Relaxed structures from a DFT study of Cu on Sb's site in BiSbTe3 (P2/m)

They can include metastable forms and reference structures, such as a clean host or a free molecule. Learned potentials proposed many of the starting structures, and made any amorphous part.

A periodic cell (Bi10CuSb9Te30, charge -2), relaxed in r2SCAN+rVV10:
50
Lattice="-7.5259 8.6777 0.0044 5.0161 4.3389 10.3884 2.5098 8.6777 -10.3928" pbc="T T T"
Sb 1.252 10.899 -8.358
Bi -2.516 13.056 -8.31
Te 0.101 8.666 -6.677
Te 0.093 13.004 -6.7
Te 3.724 10.867 -6.593
Te -3.761 15.193 -6.577
Te -1.278 10.833 -3.774
Te -1.206 6.532 -3.744
Te 2.424 8.672 -3.678
Te -5.092 13.034 -3.652
Te -1.197 15.182 -3.739
Te 2.399 12.996 -3.616
Cu 1.188 10.813 -3.21
Sb 1.275 6.559 -2.011
Bi -2.446 8.703 -2.008
Bi -2.472 12.96 -2.028
Bi 4.968 12.98 -2.002
Sb 1.229 15.1 -1.987
Bi -2.54 17.346 -2.019
Sb -6.297 10.823 -1.948
Te 0.003 4.337 0.032
Te -3.764 6.508 0.04
Te 3.744 6.512 0.014
Te -7.506 8.678 0.009
Te 0.015 8.703 0.034
Te -3.753 10.852 0.025
Te 0.033 12.985 0.037
Te 3.774 15.183 0.018
Te 0 17.347 0.035
Te 3.798 10.854 0.063
Sb -1.179 6.615 1.902
Sb -1.173 15.106 1.904
Sb -1.213 10.843 1.978
Sb 6.215 10.827 1.95
Bi 2.515 4.358 2.052
Bi -5.055 8.668 2.076
Bi 2.553 8.69 2.086
Bi 2.514 13.032 2.063
Te -2.391 8.677 3.686
Te 5.123 8.689 3.704
Te -2.403 12.997 3.693
Te 1.231 6.524 3.769
Te 1.21 10.853 3.789
Te 1.161 15.18 3.758
Te 3.801 6.492 6.656
Te -0.086 8.665 6.737
Te -3.73 10.835 6.654
Te -0.099 13.016 6.761
Bi 2.524 8.672 8.387
Sb -1.286 10.824 8.45

A periodic cell (Bi10CuSb9Te30), relaxed in r2SCAN+rVV10:
50
Lattice="-7.5259 8.6777 0.0044 5.0161 4.3389 10.3884 2.5098 8.6777 -10.3928" pbc="T T T"
Te -5.013 17.348 -10.363
Sb 1.215 10.907 -8.36
Bi -2.527 13.074 -8.268
Te 0.048 8.65 -6.698
Te 3.683 10.853 -6.588
Te 0.071 12.964 -6.641
Te -3.769 15.231 -6.524
Te -1.16 6.522 -3.77
Te -1.221 10.83 -3.768
Te -1.215 15.207 -3.803
Te 2.419 12.99 -3.669
Te -5.091 13.064 -3.688
Te 2.277 8.933 -3.435
Cu 1.082 11.054 -2.497
Bi -2.481 8.702 -2.067
Bi -2.442 12.972 -2.057
Sb 1.233 15.098 -2.055
Sb 1.279 6.57 -1.987
Sb -6.272 10.869 -2.03
Bi 4.983 13.012 -2.025
Bi -2.537 17.349 -2.036
Te 0.268 12.602 -0.432
Te -0.012 4.318 0.03
Te -3.767 6.511 0.042
Te -3.749 10.845 -0.005
Te -3.746 15.172 0.033
Te 3.749 15.202 -0.001
Te 0.015 17.353 0.027
Te -0.023 8.621 0.085
Te 3.854 10.85 0.093
Sb -1.215 6.585 1.932
Sb -1.2 10.853 1.938
Sb 6.271 10.873 1.903
Bi 2.505 13.006 2.012
Bi 2.479 4.345 2.055
Bi 2.513 8.649 2.051
Bi -5.048 8.687 2.088
Sb -1.228 15.183 2.099
Te 5.143 8.601 3.709
Te -2.372 8.721 3.669
Te -2.413 12.986 3.718
Te 1.203 6.498 3.789
Te 1.225 10.834 3.763
Te 1.197 15.156 3.81
Te 3.798 6.506 6.62
Te -0.087 8.713 6.705
Te -3.728 10.852 6.65
Te -0.083 13.02 6.72
Bi 2.508 8.678 8.349
Sb -1.296 10.817 8.447

A periodic cell (Bi10CuSb9Te30, atomic moments summing to 1.3 μB), relaxed in r2SCAN+rVV10:
50
Lattice="-7.5259 8.6777 0.0044 5.0161 4.3389 10.3884 2.5098 8.6777 -10.3928" pbc="T T T"
Bi -2.499 12.983 -8.388
Sb 1.245 10.913 -8.31
Te 0.051 8.684 -6.612
Te 3.706 10.864 -6.587
Te 0.03 12.955 -6.647
Te -3.841 15.178 -6.6
Te -1.206 6.52 -3.755
Te -1.178 15.175 -3.76
Te 2.373 8.654 -3.678
Te -5.074 13.004 -3.674
Te 2.409 13.075 -3.693
Te -0.9 10.825 -3.563
Cu 1.571 10.873 -2.576
Bi -2.415 12.981 -2.071
Bi 4.982 12.981 -2.084
Sb 1.262 6.485 -2.023
Bi -2.406 8.71 -2.003
Sb 1.265 15.184 -2.001
Bi -2.542 17.364 -2.034
Sb -6.294 10.796 -1.949
Te 3.272 10.853 -0.443
Te -0.023 4.317 0.041
Te -3.791 6.498 0.028
Te 3.749 6.495 -0.016
Te -3.764 10.845 0.026
Te 7.502 13.011 -0.019
Te 3.767 15.182 0.017
Te -0.036 17.364 0.009
Te -0.048 8.617 0.091
Te -0.021 13.046 0.064
Sb -1.206 15.105 1.912
Sb -1.208 6.588 1.951
Bi -5.047 8.71 1.998
Bi 2.555 8.732 1.996
Sb -1.245 10.834 1.998
Bi 2.477 12.984 2.02
Bi 2.494 4.375 2.057
Sb 6.291 10.85 2.185
Te 1.246 6.578 3.738
Te -2.447 8.674 3.696
Te 5.094 8.686 3.747
Te -2.422 13.002 3.702
Te 1.177 15.126 3.727
Te 1.199 10.827 3.779
Te 3.821 6.523 6.628
Te -3.735 10.849 6.615
Te -0.093 8.695 6.717
Te -0.068 13.029 6.739
Bi 2.529 8.665 8.353
Sb -1.282 10.864 8.446

A periodic cell (Bi10CuSb9Te30, charge -1, atomic moments summing to 0.7 μB), relaxed in r2SCAN+rVV10:
50
Lattice="-7.5259 8.6777 0.0044 5.0161 4.3389 10.3884 2.5098 8.6777 -10.3928" pbc="T T T"
Te -5.007 17.353 -10.367
Sb 1.225 10.9 -8.366
Bi -2.528 13.071 -8.279
Te 0.063 8.642 -6.702
Te 0.071 12.962 -6.656
Te 3.696 10.858 -6.588
Te -3.773 15.233 -6.536
Te -1.173 6.519 -3.76
Te -1.237 10.823 -3.764
Te -1.21 15.198 -3.791
Te 2.413 12.991 -3.661
Te -5.085 13.062 -3.677
Te 2.277 8.938 -3.439
Cu 1.066 11.068 -2.501
Bi -2.48 8.706 -2.053
Bi -2.438 12.97 -2.05
Sb 1.279 6.585 -1.984
Sb -6.273 10.874 -2.015
Bi 4.976 13.008 -2.021
Sb 1.233 15.097 -2.04
Bi -2.545 17.347 -2.029
Te 0.251 12.617 -0.385
Te -0.009 4.324 0.036
Te -3.769 6.508 0.047
Te -3.75 10.85 0.001
Te -3.749 15.17 0.028
Te 3.753 15.202 0.008
Te 0.014 17.339 0.022
Te -0.022 8.625 0.076
Te 3.843 10.845 0.078
Sb -1.209 6.582 1.928
Sb -1.192 10.852 1.932
Sb 6.267 10.874 1.896
Bi 2.516 8.653 2.039
Bi 2.501 13.01 2.002
Bi 2.484 4.346 2.054
Bi -5.049 8.685 2.086
Sb -1.213 15.175 2.066
Te 5.149 8.596 3.683
Te -2.374 8.716 3.667
Te -2.409 12.983 3.704
Te 1.216 6.509 3.777
Te 1.229 10.838 3.755
Te 1.198 15.155 3.796
Te 3.8 6.504 6.635
Te -0.086 8.704 6.717
Te -3.734 10.845 6.656
Te -0.095 13.02 6.731
Bi 2.511 8.68 8.364
Sb -1.3 10.819 8.452

A periodic cell (Bi10CuSb9Te30, charge -1, atomic moments summing to 0.7 μB), relaxed in r2SCAN+rVV10:
50
Lattice="-7.5259 8.6777 0.0044 5.0161 4.3389 10.3884 2.5098 8.6777 -10.3928" pbc="T T T"
Sb 1.283 10.906 -8.439
Bi -2.535 13.108 -8.333
Te 0.153 13.092 -6.753
Te 0.099 8.711 -6.707
Te 3.724 10.886 -6.631
Te -3.769 15.258 -6.562
Te -1.174 6.538 -3.791
Te -1.214 15.21 -3.778
Te -1.209 10.87 -3.743
Te -5.098 13.09 -3.712
Te 2.293 8.956 -3.454
Te 2.278 12.777 -3.456
Bi -2.502 8.718 -2.103
Cu 0.958 10.85 -2.053
Bi -2.496 12.982 -2.082
Sb 1.26 6.614 -1.996
Sb -6.288 10.875 -2.033
Bi 4.968 12.999 -2.016
Sb 1.224 15.099 -2.013
Bi -2.536 17.365 -2.02
Te 0.139 12.817 -0.19
Te 0.093 8.877 -0.137
Te 0.006 4.341 -0.021
Te -3.748 6.534 -0.003
Te 3.778 6.526 0.013
Te -7.501 8.697 -0.005
Te -3.753 10.861 -0.019
Te 3.768 15.225 -0.012
Te 0.019 17.372 0.013
Te 3.848 10.875 0.081
Sb -1.201 6.586 1.909
Sb 6.256 10.9 1.918
Bi 2.503 4.359 2.009
Bi -5.048 8.696 2.049
Bi 2.502 8.678 2.018
Sb -1.208 10.863 1.952
Bi 2.524 13.05 2.015
Sb -1.197 15.201 2.001
Te -2.378 8.681 3.644
Te 5.136 8.642 3.653
Te 1.231 10.876 3.744
Te -2.405 13.013 3.663
Te 1.208 6.503 3.751
Te 1.235 15.218 3.76
Te 3.78 6.503 6.608
Te -3.736 10.849 6.633
Te -0.085 8.689 6.681
Te -0.107 13.034 6.676
Bi 2.516 8.69 8.334
Sb -1.28 10.825 8.383

A periodic cell (Bi10CuSb9Te30, charge -1, atomic moments summing to 0.7 μB), relaxed in r2SCAN+rVV10:
50
Lattice="-7.5259 8.6777 0.0044 5.0161 4.3389 10.3884 2.5098 8.6777 -10.3928" pbc="T T T"
Bi -2.538 13.004 -8.369
Sb 1.218 10.919 -8.311
Te 0.012 12.968 -6.653
Te -3.92 15.195 -6.673
Te 0.039 8.682 -6.646
Te 3.682 10.857 -6.581
Te -1.22 6.537 -3.737
Te -5.08 13.019 -3.666
Te 2.395 13.026 -3.655
Te -1.206 15.163 -3.742
Te 2.4 8.663 -3.649
Te -0.941 10.828 -3.486
Cu 1.577 10.842 -2.541
Bi 4.982 12.999 -2.067
Sb 1.266 6.505 -2.017
Bi -2.43 8.717 -1.979
Sb -6.301 10.827 -1.975
Bi -2.421 12.967 -2.021
Sb 1.251 15.148 -2.006
Bi -2.539 17.344 -2.017
Te 3.353 10.865 -0.323
Te -0.039 4.339 0.05
Te -3.808 6.508 0.042
Te 3.724 6.504 0.015
Te -3.795 10.855 0.033
Te 7.489 13.022 -0.026
Te 3.749 15.188 0.021
Te -0.04 17.366 0.02
Te -0.056 8.641 0.092
Te -0.038 13.04 0.095
Sb -1.222 6.589 1.939
Sb -1.211 15.117 1.939
Bi -5.072 8.71 2.021
Bi 2.537 8.726 2.032
Sb -1.263 10.839 2.001
Sb 6.209 10.856 2.039
Bi 2.46 13 2.046
Bi 2.475 4.378 2.073
Te -2.475 8.665 3.702
Te 5.069 8.721 3.721
Te -2.44 13.009 3.708
Te 1.204 6.559 3.767
Te 1.166 10.843 3.792
Te 1.167 15.161 3.763
Te 3.792 6.544 6.624
Te -3.755 10.84 6.637
Te -0.112 8.684 6.729
Te -0.092 13.05 6.75
Bi 2.505 8.68 8.373
Sb -1.305 10.866 8.456

A periodic cell (Bi10CuSb9Te30, charge -2), relaxed in r2SCAN+rVV10 with forces of up to 0.15 eV/Å left:
50
Lattice="-7.5259 8.6777 0.0044 5.0161 4.3389 10.3884 2.5098 8.6777 -10.3928" pbc="T T T"
Sb 1.269 10.904 -8.404
Bi -2.537 13.079 -8.325
Te 0.147 13.103 -6.761
Te 0.088 8.73 -6.681
Te 3.712 10.874 -6.592
Te -3.761 15.212 -6.574
Te -1.214 6.549 -3.761
Te 2.419 8.658 -3.674
Te -1.257 10.849 -3.747
Te -5.103 13.035 -3.678
Te -1.199 15.179 -3.735
Te 2.262 12.754 -3.408
Cu 1.037 10.523 -2.651
Sb 1.268 6.539 -2.038
Bi -2.478 8.702 -2.033
Sb -6.324 10.807 -1.982
Bi -2.5 12.952 -2.034
Bi 4.94 12.97 -2.003
Sb 1.225 15.059 -1.984
Bi -2.548 17.328 -2.024
Te 0.104 8.902 -0.166
Te -0.002 4.344 0.001
Te -3.768 6.526 0.011
Te 3.735 6.523 0.024
Te -7.514 8.685 0.007
Te -3.777 10.859 0.004
Te 3.779 15.198 0.01
Te -0.018 17.373 0.05
Te 3.814 10.864 0.088
Te -0.01 13.066 0.071
Sb -1.182 6.614 1.87
Sb -1.213 10.839 1.933
Sb -1.201 15.134 1.931
Bi 2.502 4.355 2.05
Sb 6.195 10.839 1.962
Bi -5.068 8.678 2.07
Bi 2.506 8.692 2.067
Bi 2.506 13.052 2.063
Te -2.383 8.681 3.65
Te 5.068 8.731 3.711
Te -2.418 12.997 3.679
Te 1.19 6.514 3.77
Te 1.186 10.877 3.774
Te 1.184 15.215 3.767
Te 3.761 6.491 6.634
Te -3.749 10.827 6.649
Te -0.094 8.657 6.72
Te -0.123 13.012 6.731
Bi 2.51 8.678 8.367
Sb -1.3 10.802 8.417

A periodic cell (Bi20CuSb19Te60, charge -2), relaxed in r2SCAN+rVV10:
100
Lattice="10.0357 4.3389 -10.3972 -2.5098 13.0166 10.3928 12.5419 4.3389 10.384" pbc="T T T"
Te 7.596 4.341 -6.721
Te 11.225 6.501 -6.653
Te 6.299 6.51 -3.815
Te 13.845 6.497 -3.795
Te 9.968 4.355 -3.697
Te 9.963 8.67 -3.714
Cu 8.749 6.514 -3.209
Bi 5.083 4.387 -2.083
Bi 12.492 8.651 -2.07
Sb 16.279 6.507 -2.016
Sb 8.78 10.771 -2.043
Te 3.767 2.171 -0.014
Te 7.547 4.365 0.003
Te 3.77 6.508 -0.011
Te 11.287 6.503 0.01
Te 7.546 8.641 -0.014
Te 15.053 8.672 -0.031
Te 11.28 10.838 -0.046
Te 7.522 13.017 -0.023
Sb 13.734 6.506 1.884
Sb 6.328 10.753 1.872
Bi 2.504 4.336 2.019
Bi 10.03 4.351 2.006
Sb 6.303 6.511 1.96
Bi 17.521 8.639 2.029
Bi 2.508 8.678 2.01
Bi 10.027 8.67 1.996
Sb 21.328 10.812 1.97
Sb 13.805 10.852 1.971
Bi 10.024 13.013 2.007
Bi 17.539 13.007 2.003
Sb 6.284 15.131 1.997
Sb 13.798 15.231 1.982
Bi 10.057 17.358 2.019
Te 5.096 4.348 3.656
Te 1.195 6.521 3.732
Te 8.716 6.515 3.745
Te 16.249 6.508 3.747
Te 5.097 8.674 3.658
Te 12.611 8.674 3.651
Te 8.71 10.836 3.71
Te 16.209 10.851 3.72
Te 5.099 13.012 3.667
Te 12.607 13.01 3.664
Te 20.131 13.007 3.665
Te 8.726 15.166 3.725
Te 16.233 15.188 3.731
Te 12.61 17.347 3.664
Te 3.818 6.486 6.624
Te 11.36 6.504 6.619
Te 11.357 10.844 6.621
Te 3.835 10.853 6.615
Te 3.851 15.209 6.603
Te 11.346 15.192 6.63
Te 18.886 15.163 6.588
Te 7.455 4.326 6.686
Te -0.073 8.659 6.688
Te 7.456 8.676 6.687
Te 15.001 8.678 6.689
Te 7.458 13.031 6.689
Te 14.992 13.018 6.689
Te 14.98 17.348 6.676
Bi 2.516 8.67 8.339
Bi 2.534 13.038 8.342
Bi 10.046 13.029 8.341
Bi 17.614 12.978 8.311
Sb 6.273 15.266 8.34
Bi 17.574 17.332 8.337
Bi 9.998 17.38 8.335
Bi 10.051 4.332 8.351
Sb 6.237 6.504 8.387
Sb 13.793 6.502 8.386
Bi 10.041 8.672 8.352
Sb -1.267 10.829 8.379
Sb 13.793 10.841 8.373
Sb 6.261 10.863 8.376
Sb 13.783 15.184 8.376
Te 8.778 6.502 10.368
Te 5.015 8.671 10.358
Te 12.546 8.677 10.368
Te 1.257 10.85 10.359
Te 8.779 10.844 10.378
Te 5.016 13.013 10.387
Te 12.544 13.017 10.377
Te 8.788 15.188 10.388
Te 16.307 15.186 10.363
Te 12.547 17.353 10.377
Te 16.3 19.518 10.358
Sb 3.827 15.283 12.262
Sb 11.3 10.841 12.372
Bi 7.51 13.026 12.407
Sb 11.308 15.201 12.361
Bi 15.053 17.362 12.429
Te 10.104 13.019 14.062
Te 6.198 15.199 14.115
Te 13.74 15.187 14.137
Te 10.108 17.369 14.054
Te 8.845 15.174 17.002
Te 12.485 17.355 17.072
Te 10.035 17.355 20.748

A periodic cell (Bi10CuSb9Te30, charge -2), relaxed in r2SCAN+rVV10 with forces of up to 0.13 eV/Å left:
50
Lattice="-7.5259 8.6777 0.0044 5.0161 4.3389 10.3884 2.5098 8.6777 -10.3928" pbc="T T T"
Sb 1.309 10.91 -8.433
Bi -2.511 13.093 -8.346
Te 0.193 13.134 -6.779
Te 0.121 8.76 -6.692
Te 3.738 10.891 -6.605
Te -3.719 15.218 -6.587
Te -1.186 6.569 -3.773
Te -1.233 10.872 -3.772
Te 2.443 8.671 -3.693
Te -5.078 13.049 -3.686
Te -1.167 15.194 -3.74
Te 2.265 12.714 -3.375
Cu 0.999 10.448 -2.581
Sb 1.297 6.552 -2.058
Bi -2.453 8.722 -2.048
Sb -6.301 10.821 -1.99
Bi -2.474 12.968 -2.039
Bi 4.961 12.978 -2.016
Sb 1.259 15.05 -1.993
Bi -2.527 17.339 -2.034
Te 0.169 8.987 -0.228
Te 0.035 4.364 -0.015
Te -3.733 6.548 -0.006
Te 3.761 6.546 0.022
Te -7.485 8.701 0.001
Te -3.75 10.876 -0.004
Te 3.812 15.211 -0.004
Te 0.011 17.388 0.041
Te 3.851 10.884 0.09
Te 0.008 13.102 0.079
Sb -1.163 6.613 1.879
Sb -1.18 10.853 1.911
Sb -1.183 15.158 1.933
Bi 2.537 4.374 2.048
Sb 6.226 10.852 1.954
Bi -5.039 8.692 2.059
Bi 2.528 8.711 2.055
Bi 2.539 13.071 2.057
Te -2.355 8.694 3.636
Te 5.091 8.758 3.709
Te -2.389 13.02 3.677
Te 1.214 6.526 3.768
Te 1.214 10.899 3.761
Te 1.218 15.239 3.756
Te 3.787 6.508 6.626
Te -3.717 10.835 6.637
Te -0.071 8.666 6.711
Te -0.094 13.029 6.716
Bi 2.539 8.691 8.358
Sb -1.268 10.808 8.399

A periodic cell (Bi10CuSb9Te30, charge -2), relaxed in r2SCAN+rVV10:
50
Lattice="-7.5259 8.6777 0.0044 5.0161 4.3389 10.3884 2.5098 8.6777 -10.3928" pbc="T T T"
Sb 1.218 10.889 -8.345
Bi -2.539 13.029 -8.33
Te 0.06 8.647 -6.674
Te 0.038 12.967 -6.673
Te 3.678 10.854 -6.591
Te -3.83 15.194 -6.596
Te -1.285 10.804 -3.775
Te -1.211 15.153 -3.758
Te -1.226 6.528 -3.733
Te 2.355 8.72 -3.608
Te 2.365 12.996 -3.612
Te -5.146 13.052 -3.646
Cu 2.344 10.857 -2.268
Bi -2.472 8.731 -2.057
Bi -2.477 12.898 -2.1
Bi 4.976 13.018 -2.066
Sb 1.232 15.118 -1.972
Bi -2.552 17.3 -2.047
Sb 1.26 6.564 -1.948
Sb -6.308 10.844 -1.944
Te -0.044 4.33 0.049
Te -3.813 6.497 0.048
Te 3.723 6.495 0.015
Te -3.792 10.85 0.024
Te 3.696 10.849 0
Te -0.011 12.97 0.04
Te 7.501 13.017 -0.002
Te 3.737 15.169 0.021
Te -0.045 17.336 0.039
Te -0.053 8.677 0.058
Sb -1.222 6.607 1.931
Sb -1.189 15.1 1.919
Bi -5.07 8.688 2.049
Bi 2.531 8.675 2.033
Sb -1.238 10.848 1.99
Sb 6.248 10.825 1.996
Bi 2.48 4.357 2.055
Bi 2.463 13.01 2.061
Te -2.446 8.671 3.7
Te 5.089 8.684 3.691
Te -2.443 12.99 3.698
Te 1.193 6.527 3.766
Te 1.173 10.83 3.789
Te 1.13 15.161 3.772
Te 3.79 6.533 6.636
Te -3.759 10.825 6.648
Te -0.124 8.669 6.749
Te -0.157 13.008 6.763
Bi 2.498 8.69 8.384
Sb -1.316 10.845 8.465

A periodic cell (Bi10CuSb9Te30, charge -1, net moment 1 μB), relaxed in HSE06:
50
Lattice="-7.5259 8.6777 0.0044 5.0161 4.3389 10.3884 2.5098 8.6777 -10.3928" pbc="T T T"
Te -5.008 17.335 -10.356
Sb 1.212 10.91 -8.359
Bi -2.518 13.078 -8.29
Te 0.058 8.635 -6.726
Te 0.059 12.934 -6.665
Te 3.692 10.868 -6.624
Te -3.745 15.218 -6.568
Te -1.274 10.828 -3.764
Te -1.202 15.178 -3.755
Te -1.17 6.528 -3.727
Te -5.099 13.054 -3.65
Te 2.443 13.05 -3.667
Te 2.307 8.877 -3.423
Cu 1.073 11.084 -2.525
Bi -2.491 8.718 -2.057
Sb 1.283 6.573 -1.991
Sb -6.272 10.874 -2.012
Bi -2.436 12.949 -2.036
Bi 4.975 13.02 -2.012
Sb 1.239 15.088 -2.039
Bi -2.536 17.334 -2.018
Te 0.237 12.652 -0.343
Te 3.757 6.496 0.02
Te -3.747 10.848 0.004
Te 3.762 15.199 0.008
Te 0.022 17.36 0.027
Te -0.021 4.319 0.052
Te -3.77 6.501 0.051
Te -0.043 8.607 0.097
Te 3.874 10.852 0.087
Sb -1.211 6.6 1.921
Sb -1.202 10.855 1.943
Sb 6.259 10.873 1.883
Bi 2.488 4.353 2.039
Bi 2.522 8.651 2.028
Bi 2.507 13.013 2.007
Bi -5.054 8.681 2.083
Sb -1.218 15.175 2.052
Te -2.367 8.726 3.644
Te 1.221 6.517 3.733
Te 5.151 8.58 3.654
Te 1.218 10.836 3.722
Te -2.396 12.991 3.674
Te 1.177 15.153 3.755
Te 3.811 6.51 6.67
Te -0.089 8.705 6.746
Te -3.734 10.844 6.693
Te -0.107 13.033 6.753
Bi 2.509 8.681 8.373
Sb -1.297 10.817 8.454

A periodic cell (Bi10CuSb9Te30, charge -2), relaxed in HSE06:
50
Lattice="-7.5259 8.6777 0.0044 5.0161 4.3389 10.3884 2.5098 8.6777 -10.3928" pbc="T T T"
Sb 1.244 10.91 -8.36
Bi -2.512 13.068 -8.318
Te 0.097 8.661 -6.704
Te 0.088 12.981 -6.716
Te 3.713 10.863 -6.629
Te -3.757 15.196 -6.61
Te -1.189 6.529 -3.712
Te 2.452 8.635 -3.677
Te -1.31 10.831 -3.747
Te -1.187 15.171 -3.707
Te -5.097 13.035 -3.628
Te 2.421 13.035 -3.614
Cu 1.194 10.814 -3.189
Sb 1.291 6.551 -2.018
Bi -2.448 8.699 -2.002
Bi -2.483 12.949 -2.021
Bi 4.97 12.989 -1.989
Sb 1.237 15.104 -1.993
Bi -2.534 17.333 -2.014
Sb -6.297 10.818 -1.943
Te -0.004 4.337 0.037
Te -3.766 6.501 0.044
Te 3.74 6.513 0.017
Te -7.496 8.675 0.006
Te -3.752 10.853 0.024
Te 3.779 15.18 0.018
Te -0.001 17.353 0.042
Te -0.017 8.668 0.058
Te 3.828 10.854 0.071
Te 0.017 13.019 0.055
Sb -1.181 6.627 1.897
Sb 6.2 10.823 1.943
Sb -1.169 15.102 1.895
Bi 2.514 4.358 2.039
Sb -1.219 10.845 1.984
Bi -5.062 8.666 2.065
Bi 2.56 8.689 2.076
Bi 2.519 13.035 2.06
Te 1.231 6.535 3.725
Te -2.383 8.682 3.655
Te 5.113 8.706 3.676
Te -2.399 12.995 3.66
Te 1.154 15.177 3.717
Te 1.202 10.856 3.754
Te 3.809 6.499 6.697
Te -3.726 10.832 6.694
Te -0.086 8.668 6.772
Te -0.108 13.017 6.791
Bi 2.524 8.672 8.398
Sb -1.284 10.826 8.452

A periodic cell (Bi10CuSb9Te30, charge -1, net moment 1 μB), relaxed in HSE06:
50
Lattice="-7.5259 8.6777 0.0044 5.0161 4.3389 10.3884 2.5098 8.6777 -10.3928" pbc="T T T"
Sb 1.235 10.904 -8.342
Bi -2.511 13.065 -8.304
Te 0.098 8.654 -6.683
Te 0.082 12.966 -6.698
Te 3.704 10.856 -6.62
Te -3.753 15.189 -6.593
Te -1.318 10.831 -3.788
Te -1.177 6.531 -3.745
Te 2.444 8.632 -3.68
Te -1.178 15.178 -3.739
Te -5.1 13.028 -3.648
Te 2.432 13.057 -3.642
Cu 1.192 10.832 -3.221
Sb 1.288 6.535 -2.028
Bi -2.445 8.696 -2.031
Sb -6.29 10.812 -1.957
Bi -2.476 12.95 -2.045
Bi 4.975 12.993 -1.999
Sb 1.242 15.109 -2.01
Bi -2.524 17.334 -2.036
Te -0.01 4.318 0.04
Te -3.772 6.498 0.041
Te 3.731 6.513 0.003
Te -7.491 8.677 0.011
Te -3.739 10.847 0.019
Te 0.033 13.028 0.029
Te 3.778 15.182 0.011
Te 0.006 17.362 0.046
Te -0.024 8.651 0.058
Te 3.845 10.863 0.078
Sb -1.186 6.63 1.896
Sb -1.175 15.104 1.884
Bi 2.508 4.359 2.037
Sb -1.224 10.849 1.991
Sb 6.206 10.822 1.952
Bi -5.068 8.661 2.071
Bi 2.558 8.681 2.072
Bi 2.52 13.028 2.069
Te 1.235 6.53 3.722
Te -2.38 8.698 3.656
Te 5.117 8.688 3.677
Te -2.4 12.997 3.659
Te 1.126 15.171 3.711
Te 1.209 10.841 3.76
Te 3.823 6.507 6.685
Te -0.083 8.687 6.748
Te -3.728 10.842 6.668
Te -0.104 13.011 6.767
Bi 2.525 8.672 8.38
Sb -1.283 10.827 8.435

A periodic cell (Bi10CuSb9Te30), relaxed in HSE06:
50
Lattice="-7.5259 8.6777 0.0044 5.0161 4.3389 10.3884 2.5098 8.6777 -10.3928" pbc="T T T"
Bi -2.489 12.985 -8.402
Sb 1.238 10.917 -8.311
Te 0.024 12.925 -6.667
Te 0.062 8.668 -6.627
Te 3.695 10.866 -6.627
Te -3.87 15.179 -6.64
Te -1.185 6.521 -3.731
Te 2.382 8.632 -3.654
Te -5.077 13.012 -3.664
Te 2.427 13.105 -3.673
Te -1.163 15.159 -3.735
Te -0.938 10.816 -3.544
Cu 1.557 10.877 -2.533
Bi -2.41 12.974 -2.07
Bi 4.981 12.982 -2.086
Sb 1.276 6.466 -2.03
Bi -2.403 8.705 -1.998
Sb 1.277 15.196 -2.012
Bi -2.529 17.353 -2.027
Sb -6.29 10.787 -1.948
Te 3.313 10.846 -0.419
Te -0.031 4.31 0.046
Te -3.796 6.503 0.029
Te -3.767 10.838 0.031
Te -3.774 15.17 -0.014
Te 3.759 15.188 0.019
Te -0.031 17.36 0.012
Te -0.064 8.604 0.108
Te -0.027 13.069 0.084
Sb -1.207 6.61 1.938
Sb -1.205 15.101 1.897
Bi 2.5 4.378 2.047
Bi -5.051 8.716 1.983
Bi 2.56 8.72 2.004
Sb -1.255 10.845 2.009
Bi 2.478 12.994 2.03
Sb 6.277 10.847 2.176
Te 1.244 6.582 3.709
Te -2.442 8.681 3.668
Te 5.084 8.717 3.739
Te 1.192 10.825 3.745
Te -2.417 13.005 3.679
Te 1.157 15.126 3.68
Te -3.736 10.844 6.644
Te 3.835 6.53 6.658
Te -0.095 8.699 6.736
Te -0.082 13.025 6.768
Bi 2.529 8.667 8.356
Sb -1.283 10.862 8.451
Te -2.51 13.02 10.361

A periodic cell (Bi10CuSb9Te30, charge -1, net moment 1 μB), relaxed in DD-RSH-CAM with forces of up to 0.11 eV/Å left:
50
Lattice="-7.5259 8.6777 0.0044 5.0161 4.3389 10.3884 2.5098 8.6777 -10.3928" pbc="T T T"
Te -5.007 17.346 -10.354
Sb 1.221 10.895 -8.347
Bi -2.525 13.078 -8.273
Te 0.081 8.625 -6.687
Te 0.069 12.944 -6.653
Te 3.699 10.862 -6.586
Te -3.759 15.219 -6.531
Te -1.171 6.526 -3.763
Te -1.303 10.827 -3.818
Te -1.198 15.183 -3.785
Te -5.098 13.049 -3.664
Te 2.448 13.084 -3.699
Te 2.333 8.818 -3.501
Cu 1.076 11.074 -2.513
Bi -2.481 8.716 -2.077
Bi -2.43 12.942 -2.056
Sb 1.288 6.569 -2.002
Sb -6.278 10.87 -2.012
Bi 4.973 13.023 -2.029
Sb 1.245 15.095 -2.047
Bi -2.537 17.327 -2.036
Te 0.196 12.736 -0.255
Te -3.746 10.844 0.009
Te -3.767 15.169 0.017
Te 3.759 15.198 0.013
Te 0.025 17.355 0.033
Te -0.025 4.309 0.059
Te -3.774 6.506 0.053
Te -0.039 8.615 0.08
Te 3.867 10.857 0.077
Sb -1.21 6.595 1.927
Sb 6.267 10.864 1.898
Bi 2.524 8.658 2.036
Sb -1.197 10.852 1.954
Bi 2.509 13.012 2.035
Sb -1.204 15.158 2.023
Bi 2.484 4.349 2.053
Bi -5.056 8.678 2.103
Te 5.151 8.59 3.656
Te -2.372 8.71 3.675
Te -2.4 12.987 3.684
Te 1.231 6.523 3.754
Te 1.223 10.831 3.756
Te 1.165 15.15 3.773
Te 3.816 6.52 6.645
Te -0.094 8.715 6.732
Te -3.745 10.845 6.658
Te -0.117 13.023 6.738
Bi 2.517 8.687 8.365
Sb -1.312 10.824 8.451
